Simulation summary

RbKCd2P2 in P-3m1; r2SCAN; mean electron mass 0.08 electron masses
ordered PbS0.8Te0.2 in I-4m2, #119; HISS; mean electron mass 0.68 electron masses
ordered Ga0.25Al0.75P0.75Sb0.25 in Amm2, #38; TASK (remark: doubtful); mean electron mass 0.26 electron masses
SrSnN2 in I-42d, #122; SOGGA; mean electron mass 0.21 electron masses
BeZn3S4 in P-43m, #215; AM05+U; mean electron mass 0.24 electron masses
Cs4ZnAs2 in R-3m, #166; r2SCAN; mean electron mass 0.29 electron masses
ordered Cd0.2Zn0.8Se0.6Te0.4 in Imm2, #44; LDA; mean electron mass 0.07 electron masses
La2YLuO6 in P2_1/c, #14; WC; mean electron mass 1.70 electron masses
ordered Mg0.25Cd0.25Zn0.5Se in P-42m, #111; HLE17; mean electron mass 0.18 electron masses
GaAl2As2Sb in Cm, #8; PBEsol (remark: doubtful); mean electron mass 0.17 electron masses
RbBaP in F-43m, #216; HSE06; mean electron mass 0.26 electron masses
BeZnS2 in Pmc2_1, #26; HSE06; mean electron mass 0.38 electron masses
RbAlS2 in C2/c, #15; r2SCAN; mean electron mass 0.34 electron masses
Ba3P2S8 in R-3m, #166; PBEsol; mean electron mass 0.36 electron masses
Ba2In2O5 in P4/mmm, #123; mBJ; mean electron mass 0.32 electron masses
Al4P2AsSb in P-42m; r2SCAN; mean electron mass 0.24 electron masses
MgSeO4 in Pmn2_1, #31; HSE06; mean electron mass 0.48 electron masses
Ba2Cu2O3 in C2/m, #12; r²SCAN+D4; mean electron mass 0.93 electron masses
Ga2B4As3Sb3 in P3m1; rMGGAC; mean electron mass 0.20 electron masses
BaAg2TiF8 in P2/m; r2SCAN (remark: doubtful); mean electron mass 4.64 electron masses
In4S4TeSe in Imm2; mTASK; mean electron mass 0.42 electron masses
SrAl2SnO6 in R-3, #148; r2SCAN; mean electron mass 0.44 electron masses
Cs3KAuCl3 in P4/mmm, #123; LDA; mean electron mass 0.77 electron masses
Sr2SF2 in P-3m1, #164; WC; mean electron mass 0.45 electron masses
NaBi2TaO6 in R3, #146; PBEsol; mean electron mass 0.87 electron masses
Zn3SbI3 in Pm, #6; r²SCAN+D3(BJ)-ATM; mean electron mass 0.21 electron masses
MgGaTlSe2Te2 in C2, #5; r2SCAN; mean electron mass 0.26 electron masses
ZnHfO3 in R3c; PBEsol; mean electron mass 0.39 electron masses
CaGaAlSe2S2 in P21; r²SCAN+rVV10; mean electron mass 0.48 electron masses
ordered NaBr0.2I0.8 in I4/mmm, #139; PBEsol+D3(BJ); mean electron mass 0.28 electron masses
Sr2ThLi2Se5 in C2/m; r²SCAN+SOC; mean electron mass 0.57 electron masses
KLiMgTe2 in P3m1; vdW-DF3-opt2; mean electron mass 0.21 electron masses